DFT results

crystal  space group  method  remark  result
P-3m1 BaMg2As2(0001) on I-42d AgAlS2(110)  -  r2SCAN+rVV10  -  work of separation 0.950 J/m²; shortest distance across 2.36 Å; interface dipole -1.64 eV
I4/mmm Mn2Au(001) on Pmn21 Ag3PS4(100), fit 2  -  r2SCAN+rVV10 with HSE06 band edges  this method failed a lab check: a barrier's change between two metals on one substrate  electron barrier 1.48 eV; hole barrier 0.813 eV
Lu2SiO5 (10-1)/InP (110)  -  r2SCAN+rVV10  -  work of separation 0.579 J/m²; shortest distance across 2.20 Å; interface dipole 0.361 eV
MoSTe/HfNBr van der Waals heterostructure  -  r2SCAN+rVV10  -  binding energy 15.6 meV/Å²; spacing 3.70 Å; interface dipole 0.0785 eV
Cu (111)/SiO2 (101) (I-42d)  -  r2SCAN+rVV10  -  shortest distance across 2.00 Å; interface dipole -0.389 eV
Ru3Ir deposited on a-Al2O3  -  DFT (r2SCAN)  a learned potential made the glass; this method failed a lab check: effective work function on HfO₂  effective work function 4.52 eV
ZnSe (110)/ZrOS (110) interface  -  r2SCAN+rVV10 with HSE06 band edges  -  valence offset (film less substrate) 1.27 eV; conduction offset (film less substrate) 0.130 eV
Fm-3m Ag(100) on I41/amd Mg2NF(001)  -  r2SCAN+rVV10 with HSE06 band edges  this method failed a lab check: a barrier's change between two metals on one substrate  electron barrier 1.82 eV; hole barrier 1.85 eV
CdTe/ZnxMg1−xTe (x = 0.375) interface, coherently strained to (001)-oriented CdTe  -  HSE06 + spin-orbit coupling  -  electron barrier from the first layer into the second 0.671 eV; hole barrier from the first layer into the second 0.310 eV; calculated first layer's gap 1.27 eV; calculated second layer's gap 2.25 eV
F-43m ThNiSn(110) on P42/mnm ZnF2(110), fit 2  -  r2SCAN+rVV10  -  work of separation 1.41 J/m²; shortest distance across 2.26 Å; interface dipole -1.68 eV
TmTl (110)/Al (111)  -  r2SCAN+rVV10  -  work of separation 1.82 J/m²; shortest distance across 2.80 Å; contact potential -0.239 eV
TiAl3 (001)/cubic CdS (110), lattice match 2  -  r2SCAN+rVV10  -  shortest distance across 2.33 Å; interface dipole -0.197 eV
NiSi (001)/cubic C (100)  -  r2SCAN+rVV10  -  shortest distance across 1.90 Å; interface dipole -1.30 eV
Fm-3m Au(111) on I4/mmm Ba2PbO4(112), fit 3  -  r2SCAN+rVV10  -  shortest distance across 2.10 Å; interface dipole 1.11 eV
Cu (110)/Bi12GeO20 (110)  -  r2SCAN+rVV10  -  shortest distance across 2.00 Å; interface dipole 0.602 eV
InGa4As4P  R3m  r2SCAN+rVV10  -  mass that the first step takes up as Mg 5.0 %
Fm-3m Au(111) on R-3c AlF3(10-11), fit 2  -  r2SCAN+rVV10  this method failed a lab check: work of separation  work of separation 0.239 J/m²
AuSn4 (110)/NaN3 (01-12)  -  r2SCAN+rVV10  this method failed a lab check: work of separation  work of separation 0.236 J/m²
Pa (101)/AcOBr (001)  -  r2SCAN+rVV10  -  shortest distance across 3.16 Å; interface dipole 0.409 eV
P4/mmm TlAlF4(001) on I-43d Bi4Ge3O12(100)  -  r2SCAN+rVV10  -  work of separation 0.193 J/m²; shortest distance across 2.85 Å; interface dipole -0.200 eV
SrS (100)/Sr2ZnN2 (001)  -  r2SCAN+rVV10  -  work of separation 0.476 J/m²; shortest distance across 2.64 Å; interface dipole 0.663 eV
CuAu (101)/MgGa2O4 (001) interface  -  r2SCAN+rVV10  -  spacing 2.94 Å
PbBr2 (100)/KCl (100)  -  r2SCAN+rVV10  -  work of separation 0.129 J/m²; shortest distance across 3.18 Å; interface dipole 0.780 eV
GaSb (110)/CaSe (100)  -  r2SCAN+rVV10  -  work of separation 0.398 J/m²; shortest distance across 2.66 Å; interface dipole 0.997 eV